Computed values

| crystal | symmetry | system | functional | remark | result | measured |
|---|---|---|---|---|---|---|
| orthorhombic Al3 As4 Ga1 Ge4 O24 | No. 35 | - | r2SCAN+rVV10 | - | density ρ 5.72 g/cc; energy relative to competing phases 2 meV/atom; atomisation energy per atom 5.13 eV/atom | - |
| tetragonal Ni2 Sb1 Zr5 | No. 140 | - | DFT (r2SCAN) | - | largest atomic magnetic moment 0.47 Bohr magnetons; μ0M 0.00 T; abs((N_↑ − N_↓)/(N_↑ + N_↓)) at EF 0.00 %; FM stabilisation energy against the most favourable competing order -6 meV per magnetic atom | - |
| rhombohedral dilithium tungstate (Li2WO4) | No. 148 | - | G0W0 with the Bethe-Salpeter equation (from r2SCAN) | - | computed optical bandgap at the G0W0/BSE level 5.37 eV; lowest zero-momentum exciton energy EX (G0W0/BSE) 5.37 eV; computed exciton binding energy Eb accounted for in the optical band gap 2.76 eV | optical gap 3.5 eV (indirect allowed Tauc fit, UV-Vis Kubelka-Munk Tauc plot) |
| rhombohedral Cl3 Ga1 Li1 Nb2 Se4 | No. 146 | - | optB86b-vdW | - | volume 23.9 Å^3/atom | - |
| orthorhombic Al2 Be1 N4 Sn1 | No. 31 | compare: mixture | BEEF-vdW against the same mixture relaxed again | - | reaction energy for formation from competing phases with the BEEF-vdW functional 98 meV/atom | - |
| orthorhombic Al2 O4 V1 | No. 62 | - | r2SCAN+U | - | heat of formation -2.96 eV/atom | - |
| hexagonal Be2 Y1 | No. 191 | - | r2SCAN+rVV10 | - | modulus of rigidity (G) 40 GPa; Young's modulus E 102 GPa | - |
| RbScCr2O8 | Pnma | - | hybrid DFT (HSE06) | - | computed energy gap 4.00 eV | - |
| orthorhombic Au1 Pd2 Y7 | No. 36 | - | BEEF-vdW | - | volume 27.7 Å^3/atom | - |
| Zr4Fe6CoAl | P-3m1 | - | DFT (r2SCAN) | - | heat of formation -0.26 eV/atom | - |
| hexagonal Cs1 O2 Sc1 | No. 194 | - | hybrid DFT (HSE06) | - | computed energy gap 3.82 eV | - |
| Th2B2O7 | P-1 | (010) surface, against: SiC | band alignment (HSE06, as a correction to r2SCAN) | - | HSE06 conduction band offset relative to cubic SiC 3.22 eV; hole barrier height Φh from cubic-phase SiC (HSE06) 0.90 eV; lower of the HSE06 electron and hole injection barriers from cubic SiC at the lowest-energy surface 0.90 eV | - |
| strontium acetylide-II | No. 15 | (111) face | r2SCAN+rVV10 | - | surface energy per unit area 0.56 J/m2 | - |
| cubic Mg4 Re25 | No. 217 | - | DFT (r2SCAN) | - | heat of formation -0.02 eV/atom | - |
| hexagonal La23 Ti1 | No. 193 | - | DFT (r2SCAN) | - | largest atomic magnetic moment 2.16 Bohr magnetons; μ0M 0.00 T; abs((N_↑ − N_↓)/(N_↑ + N_↓)) at EF 0.00 %; FM stabilisation energy against the most favourable competing order -318.1 meV per magnetic atom | - |
| orthorhombic Ac1 Lu1 S3 | No. 63 | - | hybrid DFT (HSE06) | - | computed Eg (direct) 2.24 eV; computed band gap in the presence of spin-orbit coupling 1.69 eV | - |
| tetragonal Ir8 K1 Na1 Si8 Sr3 | No. 129 | - | r2SCAN+rVV10 | - | density ρ 8.83 g/cc; energy relative to competing phases 19 meV/atom; atomisation energy per atom 5.91 eV/atom; D(EF) 0.28 per eV per atom | - |
| tetragonal Al3 As2 K1 S2 | No. 119 | - | r2SCAN+rVV10 | - | density ρ 3.03 g/cc; energy relative to competing phases 73 meV/atom; atomisation energy per atom 4.05 eV/atom | - |
| orthorhombic Ce4 O9 Pt1 | No. 69 | - | hybrid DFT (HSE06) | - | computed Eg (direct) 2.09 eV | - |
| tetragonal Br2 Cl14 Mg5 Rb6 | No. 107 | - | r2SCAN+rVV10 | - | heat of formation -2.23 eV/atom | - |
| tetragonal Ge1 Ir2 Sb1 Ta1 Zr1 | No. 115 | (101) face | DFT (r2SCAN) | may be polar | surface energy per unit area 1.87 J/m2 | - |
| Li2SrOsSi | P4/nmm | - | DFT (r2SCAN) | - | heat of formation -0.25 eV/atom | - |
| tetragonal Ca1 S4 Tb2 | No. 122 | - | DFT (r2SCAN) | - | bulk modulus K 74 GPa | - |
| triclinic Au2 S3 Si1 | No. 2 | - | r2SCAN+rVV10 | - | modulus of rigidity (G) 9 GPa; Young's modulus E 23 GPa | - |